DFT results

According to Boltzmann equation in r2SCAN, trirutile-type magnesium bismuthate has an off-diagonal share of the lattice thermal conductivity at 300 K from r2SCAN Boltzmann transport of 2 %, a r2SCAN direction-averaged lattice thermal conductivity κL at 300 K of 13.2 W/m-K, a ratio of maximum to minimum directional lattice thermal conductivity at 300 K from the Boltzmann transport equation with the r2SCAN functional of 1.01, a 300 K lattice thermal conductivity (LTC) in the lowest-κ direction from r2SCAN Boltzmann transport calculations of 13.14 W/m-K and a mean phonon Γ/ω at 300 K (r2SCAN BTE) of 1.2 %.
According to Boltzmann equation in r2SCAN, ZnRh2O4 in Fd-3m has an off-diagonal share of the lattice thermal conductivity at 300 K from r2SCAN Boltzmann transport of 1 %, a r2SCAN direction-averaged lattice thermal conductivity κL at 300 K of 52.8 W/m-K, a ratio of maximum to minimum directional lattice thermal conductivity at 300 K from the Boltzmann transport equation with the r2SCAN functional of 1.00, a 300 K lattice thermal conductivity (LTC) in the lowest-κ direction from r2SCAN Boltzmann transport calculations of 52.76 W/m-K and a mean phonon Γ/ω at 300 K (r2SCAN BTE) of 0.3 %.
According to r²SCAN, zircon-type LuVO4 in I41/amd has an off-diagonal share of the lattice thermal conductivity at 300 K from r2SCAN Boltzmann transport of 5 %, a ratio of maximum to minimum directional lattice thermal conductivity at 300 K from the Boltzmann transport equation with the r2SCAN functional of 1.21, a 300 K lattice thermal conductivity (LTC) in the lowest-κ direction from r2SCAN Boltzmann transport calculations of 6.41 W/m-K, a mean phonon Γ/ω at 300 K (r2SCAN BTE) of 2.3 %, a max. principal κL (300 K, BTE, r2SCAN) of 7.76 W/m-K and a Λ50 at 300 K (phonon BTE, r2SCAN) of 27.8 nm.
At the Boltzmann equation in r2SCAN level, Na2Be2AsP in Pmmn, No. 59 shows an off-diagonal share of the lattice thermal conductivity at 300 K from r2SCAN Boltzmann transport of 1 %, a r2SCAN BTE lattice thermal conductivity at 300 K, averaged over x, y and z of 8.87 W/m-K, a maximum-to-minimum directional phonon thermal conductivity ratio at 300 K from the r²SCAN functional of 5.2, a lowest directional κL at 300 K (r2SCAN) of 2.76 W/m-K and a mode-averaged phonon linewidth normalized by frequency at 300 K with the r2SCAN meta-GGA of 1.0 %.
According to Boltzmann equation in r2SCAN, BaSr3Cu8O16 in P-4 has an off-diagonal share of the lattice thermal conductivity at 300 K from r2SCAN Boltzmann transport of 5 %, a r2SCAN BTE lattice thermal conductivity at 300 K, averaged over x, y and z of 8.98 W/m-K, a maximum-to-minimum directional phonon thermal conductivity ratio at 300 K from the r²SCAN functional of 1.0, a lowest directional κL at 300 K (r2SCAN) of 8.88 W/m-K and a mode-averaged phonon linewidth normalized by frequency at 300 K with the r2SCAN meta-GGA of 1.4 %.
According to Boltzmann equation in r2SCAN, Li10Zn4O9 in P42/nmc, No. 137 has an off-diagonal share of the lattice thermal conductivity at 300 K from r2SCAN Boltzmann transport of 13 % and a mean phonon Γ/ω at 300 K (r2SCAN BTE) of 2.3 %.
According to Boltzmann equation in r2SCAN, double perovskite Sr2LuNbO6 has an off-diagonal share of the lattice thermal conductivity at 300 K from r2SCAN Boltzmann transport of 15 %, a r2SCAN direction-averaged lattice thermal conductivity κL at 300 K of 3.04 W/m-K, a ratio of maximum to minimum directional lattice thermal conductivity at 300 K from the Boltzmann transport equation with the r2SCAN functional of 1.06, a 300 K lattice thermal conductivity (LTC) in the lowest-κ direction from r2SCAN Boltzmann transport calculations of 2.98 W/m-K and a mean phonon Γ/ω at 300 K (r2SCAN BTE) of 3.2 %.
At the r²SCAN level, CeThN2Te in Cmmm, No. 65 shows an off-diagonal share of the lattice thermal conductivity at 300 K from r2SCAN Boltzmann transport of 3 %, a maximum-to-minimum directional phonon thermal conductivity ratio at 300 K from the r²SCAN functional of 3.1, a lowest directional κL at 300 K (r2SCAN) of 2.71 W/m-K, a mode-averaged phonon linewidth normalized by frequency at 300 K with the r2SCAN meta-GGA of 1.2 %, a max. principal κL (300 K, BTE, r2SCAN) of 8.32 W/m-K and a Λ50 at 300 K (phonon BTE, r2SCAN) of 16.7 nm.